With r²SCAN+rVV10, we obtain for CH2N5Rb [#62] a number of electrons in occupied 1s states per H atom of 0.5 and a VBM-referenced center of mass of the occupied H 1s partial DOS of -7.28 eV.

With r2SCAN, we obtain for K2Na2ThO4 [#12] a number of electrons in occupied 3p states per K atom of 6.0, a VBM-referenced center of mass of the occupied K 3p partial DOS of -12.75 eV, a number of electrons in occupied 6d states per Th atom of 1.5, a VBM-referenced center of mass of the occupied Th 6d partial DOS of -1.90 eV, a number of electrons in occupied 5f states per Th atom of 0.7 and a VBM-referenced center of mass of the occupied Th 5f partial DOS of -0.87 eV.

With r2SCAN, we obtain for LaRuGa4 [Pmma] a number of electrons in occupied 4s states per Ga atom of 1.1, an EF-referenced center of mass of the occupied Ga 4s partial DOS of -6.29 eV, a number of electrons in occupied 4p states per Ga atom of 2.0 and an EF-referenced center of mass of the occupied Ga 4p partial DOS of -3.18 eV.

With r2SCAN, we obtain for Na4Pu3ZrS8 [#166] a number of electrons in occupied 6d states per Pu atom of 2.0, a number of electrons in occupied 5f states per Pu atom of 5.4, an EF-referenced center of mass of the occupied Pu 5f partial DOS of -1.04 eV, a number of electrons in occupied 4d states per Zr atom of 2.6, a number of electrons in occupied 3p states per S atom of 4.7 and an EF-referenced center of mass of the occupied S 3p partial DOS of -3.91 eV.

With r2SCAN, we obtain for ZrZnIn [#65] a number of electrons in occupied 5p states per In atom of 2.5 and an EF-referenced center of mass of the occupied In 5p partial DOS of -2.83 eV.

Calculations on La4AgZn [#123] with r2SCAN yield a number of electrons in occupied 3d states per Zn atom of 9.9 and an EF-referenced center of mass of the occupied Zn 3d partial DOS of -7.15 eV.

With r²SCAN+rVV10, we obtain for Mg3In2S6 [P3m1] a number of electrons in occupied 5s states per In atom of 0.9, a VBM-referenced center of mass of the occupied In 5s partial DOS of -6.21 eV, a number of electrons in occupied 5p states per In atom of 1.5, a number of electrons in occupied 3p states per S atom of 5.1 and a VBM-referenced center of mass of the occupied S 3p partial DOS of -1.95 eV.

With r²SCAN+rVV10, we obtain for K4Y3NpS8 [#166] a number of electrons in occupied 3p states per K atom of 6.0, a VBM-referenced center of mass of the occupied K 3p partial DOS of -14.38 eV, a number of electrons in occupied 4d states per Y atom of 1.7, a number of electrons in occupied 6d states per Np atom of 2.0, a number of electrons in occupied 5f states per Np atom of 4.2 and a VBM-referenced center of mass of the occupied Np 5f partial DOS of -0.44 eV.

Calculations on HfZr2IrCu2Al3 [#38] with r2SCAN yield a number of electrons in occupied 5d states per Hf atom of 3.0, an EF-referenced center of mass of the occupied Hf 5d partial DOS of -2.10 eV, a number of electrons in occupied 4d states per Zr atom of 3.1, an EF-referenced center of mass of the occupied Zr 4d partial DOS of -1.91 eV, a number of electrons in occupied 5d states per Ir atom of 8.1 and an EF-referenced center of mass of the occupied Ir 5d partial DOS of -3.25 eV.

Calculations on K2CuNbS4 [#70] with r²SCAN+rVV10 yield a number of electrons in occupied 3p states per K atom of 6.0, a VBM-referenced center of mass of the occupied K 3p partial DOS of -13.91 eV, a number of electrons in occupied 3d states per Cu atom of 9.6, a VBM-referenced center of mass of the occupied Cu 3d partial DOS of -2.34 eV, a number of electrons in occupied 4d states per Nb atom of 4.0 and a number of electrons in occupied 3p states per S atom of 4.8.

Calculations on Zr2CN [R-3m] with r2SCAN yield a number of electrons in occupied 4d states per Zr atom of 2.6, an EF-referenced center of mass of the occupied Zr 4d partial DOS of -3.98 eV, a number of electrons in occupied 2p states per C atom of 3.4, an EF-referenced center of mass of the occupied C 2p partial DOS of -3.37 eV, a number of electrons in occupied 2p states per N atom of 4.2 and an EF-referenced center of mass of the occupied N 2p partial DOS of -4.78 eV.

With r²SCAN+rVV10, we obtain for C16H18Br2N2NiO2S4 [#2] a number of electrons in occupied 2p states per N atom of 3.1, a VBM-referenced center of mass of the occupied N 2p partial DOS of -5.62 eV, a number of electrons in occupied 1s states per H atom of 0.6, a VBM-referenced center of mass of the occupied H 1s partial DOS of -6.38 eV, a number of electrons in occupied 3d states per Ni atom of 8.4 and a VBM-referenced center of mass of the occupied Ni 3d partial DOS of -2.22 eV.

With r2SCAN, we obtain for Pd4GaSn2 [#1] a number of electrons in occupied 5s states per Sn atom of 1.4, an EF-referenced center of mass of the occupied Sn 5s partial DOS of -7.86 eV, a number of electrons in occupied 5p states per Sn atom of 2.5 and an EF-referenced center of mass of the occupied Sn 5p partial DOS of -3.85 eV.

Calculations on Y3PdGa12 [#123] with r2SCAN yield a number of electrons in occupied 4d states per Y atom of 2.4, an EF-referenced center of mass of the occupied Y 4d partial DOS of -2.67 eV, a number of electrons in occupied 4d states per Pd atom of 9.3, an EF-referenced center of mass of the occupied Pd 4d partial DOS of -3.55 eV, a number of electrons in occupied 4s states per Ga atom of 1.1 and an EF-referenced center of mass of the occupied Ga 4s partial DOS of -6.08 eV.

With r2SCAN, we obtain for CaGeS2 [#26] a number of electrons in occupied 4s states per Ge atom of 1.7, a VBM-referenced center of mass of the occupied Ge 4s partial DOS of -7.23 eV, a number of electrons in occupied 4p states per Ge atom of 2.2, a number of electrons in occupied 3p states per S atom of 4.9 and a VBM-referenced center of mass of the occupied S 3p partial DOS of -3.05 eV.

Calculations on Tl2VF6 [C2/m] with r²SCAN+U yield a number of electrons in occupied 2p states per F atom of 5.5 and a VBM-referenced center of mass of the occupied F 2p partial DOS of -4.13 eV.

With r2SCAN, we obtain for Ca2Rh12Si7 [P-6] a number of electrons in occupied 4d states per Rh atom of 8.4, an EF-referenced center of mass of the occupied Rh 4d partial DOS of -2.90 eV, a number of electrons in occupied 3p states per Si atom of 2.7 and an EF-referenced center of mass of the occupied Si 3p partial DOS of -4.12 eV.

With r2SCAN, we obtain for ScHfRh2 [#123] a number of electrons in occupied 3d states per Sc atom of 1.7, an EF-referenced center of mass of the occupied Sc 3d partial DOS of -2.97 eV, a number of electrons in occupied 5d states per Hf atom of 2.9, an EF-referenced center of mass of the occupied Hf 5d partial DOS of -3.27 eV, a number of electrons in occupied 4d states per Rh atom of 8.4 and an EF-referenced center of mass of the occupied Rh 4d partial DOS of -3.28 eV.

Calculations on C9H13N3O3 [#2] with r²SCAN+rVV10 yield a number of electrons in occupied 2p states per C atom of 2.6, a VBM-referenced center of mass of the occupied C 2p partial DOS of -5.57 eV, a number of electrons in occupied 1s states per H atom of 0.7, a VBM-referenced center of mass of the occupied H 1s partial DOS of -5.67 eV, a number of electrons in occupied 2p states per O atom of 4.6 and a VBM-referenced center of mass of the occupied O 2p partial DOS of -4.01 eV.

Calculations on Mg6GaBi [Amm2] with r2SCAN yield a number of electrons in occupied 4s states per Ga atom of 1.8, an EF-referenced center of mass of the occupied Ga 4s partial DOS of -5.96 eV, a number of electrons in occupied 4p states per Ga atom of 3.2, an EF-referenced center of mass of the occupied Ga 4p partial DOS of -2.55 eV, a number of electrons in occupied 6s states per Bi atom of 1.9 and an EF-referenced center of mass of the occupied Bi 6s partial DOS of -11.43 eV.

Calculations on Sc5ZrIn2 [Pbam] with r2SCAN yield a number of electrons in occupied 5p states per In atom of 2.8 and an EF-referenced center of mass of the occupied In 5p partial DOS of -2.05 eV.

Calculations on LaCoIn2 [#63] with r2SCAN yield a number of electrons in occupied 5s states per In atom of 1.0, an EF-referenced center of mass of the occupied In 5s partial DOS of -6.25 eV, a number of electrons in occupied 5p states per In atom of 2.1 and an EF-referenced center of mass of the occupied In 5p partial DOS of -2.97 eV.

With r2SCAN, we obtain for Cd2UOsO8 [Cmmm] a number of electrons in occupied 4d states per Cd atom of 9.9, a VBM-referenced center of mass of the occupied Cd 4d partial DOS of -7.80 eV, a number of electrons in occupied 6d states per U atom of 1.6, a VBM-referenced center of mass of the occupied U 6d partial DOS of -4.87 eV, a number of electrons in occupied 5f states per U atom of 2.5 and a VBM-referenced center of mass of the occupied U 5f partial DOS of -3.21 eV.

With r2SCAN, we obtain for antiperovskite Li3OBr [#221] a number of electrons in occupied 2p states per O atom of 5.5, a VBM-referenced center of mass of the occupied O 2p partial DOS of -0.73 eV, a number of electrons in occupied 4p states per Br atom of 5.7 and a VBM-referenced center of mass of the occupied Br 4p partial DOS of -3.16 eV.